According to PBE+U, ordered Na₁.₅Li₀.₅MnO₃ (P3̄1m, no. 162) has a largest spin moment on one atom of 3.160 μB.
At the PBE+U level, Gd9Co7In14 (Fm-3m) shows a largest spin moment on one atom of 7.050 μB.
At the revTPSS level, Mn1 Zn4 (Im3̄m, no. 229) (remark: not the ground state) shows a largest spin moment on one atom of 2.928 μB.
According to r²SCAN, ordered Rb₀.₅K₁.₅VF₆ (P4̄m2, no. 115) has a largest spin moment on one atom of 0.960 μB.